| formula | case | theory | mean density of states in a window of roughly ±0.2 eV centred on EF [states/eV per atom] | total energy per atom referenced to zero strain [meV/atom] | avg. in-plane σ2D (tension > 0) [N/m] |
|---|---|---|---|---|---|
| NbS8Sn3 | 2D sheet, biaxial in-plane strain ε = -1% | GGA-PBE | 0.362 | 2.258 | -0.877 |